crystal	symmetry	method	small-sphere absorption in water over the 400–700 nm range [μm²/μm³]	small-sphere absorption in water over the 700–1350 nm range [μm²/μm³]
Tl6PoO12	R-3, no. 148	r2SCAN meta-GGA	8.2	2.7
Y3Ag2Al4	C2/m, no. 12	r2SCAN meta-GGA	19	5.3
La2NiPtP2	P-6m2, no. 187	r2SCAN meta-GGA	15	6.4
Zr4In2N	I4_1/amd, no. 141	r2SCAN meta-GGA	13	4.5
Hf2Ti2C3	C2/m	r2SCAN meta-GGA	14	6.6
FeCoGe4	I4/mcm, no. 140	r2SCAN meta-GGA	9.4	2.9
Zr6Ni16Ga7	Fm-3m	r2SCAN meta-GGA	16	4.9
CaCu3Al2	Cmcm, no. 63	r2SCAN meta-GGA	20	5.0